Computed values

Formula	Case	Method	Remark	Result
β-Si3N4(0001) surface terminated with 6.0 OH nm⁻² and 6.0 NH nm⁻²	reaction O-H* + Hf(NO3)4 → O-Hf(NO3)3* + HNO3, 1.50 nm² cell	ωB97M-V//r2SCAN+rVV10	r2SCAN+rVV10 missed its lab check on barriers; the slab has a lower form	ΔE‡ relative to the separated reactants -0.82 eV
loss of H⁺ from [MoO2(O2)(OH)]⁻ to give [MoO3(O2)]²⁻ in aqueous solution	ligand, in any protonation state: peroxide	PBE0-D3(BJ)/SMD//B3LYP-D4 with 12 explicit outer waters	the same calculation in ωB97M-V/SMD missed its lab check; the method's mean absolute error on like measurements is 2.2 log units	pKa (25 °C) 7.2
a-SiO2 slab with 4.1 surface OH per nm²	HfCl4 adsorbed on a full inhibitor layer of trimethoxy(propyl)silane (bound by Si(nPr)(OMe)3 + H* → SiC5H13O2* + CH4O; 2.8 per nm²), less one molecule per cell,, 1.45 nm² cell	transition-state theory on optB88-vdW//r2SCAN+rVV10	not checked against measurements; one patch of a glass that a learned potential made; the slab has a lower form; with estimated vibrations	activation energy for molecular desorption from the Arrhenius equation at 250 °C 1.35 eV; log10 of the molecular desorption rate constant in s⁻¹ at 150 °C 1.5; log10 of the molecular desorption rate constant in s⁻¹ at 250 °C 4.6; log10 of the molecular desorption rate constant in s⁻¹ at 350 °C 6.7
amorphous oxide with a metal composition of In:Ga:Zn = 2:2:1	O atom (bonded to 1 In, 1 Ga and 1 Zn; 2.95 Å from the defect) at interstitial H (charge -1; as a hydroxyl; nearest metals Zn at 2.2 Å, In at 2.5 Å, In at 2.6 Å, Ga at 2.7 Å and Zn at 2.7 Å)	DFT (r2SCAN)	such values missed their lab check; a learned potential made the glass; metals trap two of the electrons, and in HSE06 such forms are almost never as stable as charge +1; includes a lasting rearrangement of the glass	¹⁷O C_Q 4.40 MHz; electric field gradient asymmetry parameter 0.10
[Au(H2O)2]⁺(aq)	linear, singlet	ωB97M-V/SMD//B3LYP-D4 with no outer waters	-	Au–O(H2O) WBI 0.32
elementary step Co(CO)3(NO)* → Co(CO)2(NO)* + CO* over the Si termination of CoSi2(111) covered by an additional 16.1 Si atoms per nm²	1.12 nm² cell	harmonic transition-state theory on r2SCAN+rVV10//rev-vdW-DF2	the same calculation in rev-vdW-DF2 missed its lab check on clean surfaces' barriers	log10 k_fwd (s⁻¹) at 200 °C 0.2; log10 k_fwd (s⁻¹) at 300 °C 2.5; log10 k_fwd (s⁻¹) at 400 °C 4.1; log10(k_rev/s⁻¹) at 300 °C, per site at unit coverages 7.0; log10 of the reaction probability per incident gas molecule at 300 °C -6.7
[MoOF3(OH)(H2O)](aq)	distorted octahedral, singlet	ωB97M-V/SMD//B3LYP-D4 with no outer waters	-	partial charge on Mo from IAO population analysis 2.11 e; IAO charge per coordinated F (avg.) -0.52 e; oxo ligand charge (IAO) -0.43 e; aqua ligand charge (IAO) 0.12 e; sum of IAO atomic charges over the OH ligand -0.24 e; charge of the most positive hydrogen atom in the intrinsic atomic orbital basis 0.440 e
the gas-phase reaction Ir(C5Me5)(chd) + NH3 → Ir(NH2)(chd) + C5Me5H	chd: 1,3-cyclohexadiene	transition-state theory on ωB97M(2)//PBE0-D3(BJ)	not checked against measurements; the saddle lies below the separated products; the barrier from the reactants' complex may be much higher	common logarithm of the pseudo-unimolecular rate constant in s⁻¹ at 200 °C with the co-reactant at 100 Pa -19.1; common logarithm of the pseudo-unimolecular rate constant in s⁻¹ at 300 °C with the co-reactant at 100 Pa -15.4; common logarithm of the pseudo-unimolecular rate constant in s⁻¹ at 400 °C with the co-reactant at 100 Pa -12.9
amorphous Al2O3 on amorphous InGa3Zn2O8	O atom (bonded to 1 Al at 1.81 Å, 1 Ga at 1.89 Å and 1 Zn at 1.95 Å; 3.0 Å from the defect's centre; 0.2 Å into the amorphous InGa3Zn2O8 from the interface) at interstitial H (charge +1; 0.7 Å into the amorphous InGa3Zn2O8 from the interface) in a stack	r2SCAN ΔSCF on HSE06 geometries	atoms' shifts narrowly missed their lab check; one small model of the interface; includes a wider rearrangement of the stack	ΔEB(O 1s) referenced to the average line position inside the a-InGa3Zn2O8 layer without the defect 1.00 eV
gas-phase dissociative electron attachment e⁻ + Ir(C5Me5)(CO) → Ir(C5Me5)⁻ + CO	-	r2SCAN-D4//ωB97X-D3(BJ)	not checked against measurements; a ground state's spin is unsure	thermochemical threshold Eth(0 K) 2.34 eV
gas-phase dissociative electron attachment e⁻ + GeMe3(OiPr) → GeMe2(OiPr) + CH3⁻	-	B2GP-PLYP-D3(BJ)//ωB97X-D3(BJ)	not checked against measurements	thermochemical threshold Eth(0 K) 3.41 eV
reaction cyclo[CCHCHCHCH]* → CHCHCHCCH* on Si-terminated MnP-type RhSi(011) (axes b < a < c)	-	rev-vdW-DF2	not checked against measurements	reaction energy E_rxn, non-interacting separate adsorbates 0.63 eV
atomic N adsorbed on Si0.5Ge0.5(100)-(2×1), with one Cl on each dimer atom	coverage 0.82 per nm²	RPBE-D3//r2SCAN+rVV10	not checked against measurements; one random arrangement of the alloy; a bond of the surface opens	E_slab+ads − E_slab − E_ads,free -4.54 eV; E_ads (vs. ½ N2) 0.52 eV
CHF3(ads) on clean Ti(0001)	coverage 0.84 per nm², intact	rev-vdW-DF2	the same calculation in r2SCAN+rVV10 missed its lab check; the program warned about an electronic state	E_slab+ads − E_slab − E_ads,free -0.28 eV
wurtzite GaN co-doped with Be (12.5% of cation sites) and Sn (12.5% of cation sites)	stress-free, one quasi-random Ga36Be6Sn6N48 cell	DFT-PBEsol	not checked against measurements	kt² 1.9 %
cyclo[CCHCHCHCHCH] adsorbed on Mo(321) precovered with 7.2 C per nm²	1.11 nm² cell	optB88-vdW//rev-vdW-DF2	the same calculation in rev-vdW-DF2 missed its lab check on clean surfaces; the surface itself rearranges; the layer rearranges into a higher form than its reference, and a lower one may exist	formation energy relative to CH4(g) and H2(g) 5.10 eV; shift in adsorption energy vs. the clean surface (positive if weaker) 0.46 eV